Simulation summary

Within optB88-vdW//r2SCAN+rVV10, tetrakis(dimethylamido)hafnium adsorbed on a full inhibitor layer of imidazole (bound by imidazole + OH* → C3H3N2* + H2O; 3.3 per nm²) on amorphous HfO2 with 6.7×10¹⁴ OH/cm² (1.19 nm² cell) (remark: not checked against measurements; one patch of a glass that a learned potential made) is found to have a molecular adsorption energy (negative if bound) of -1.63 eV.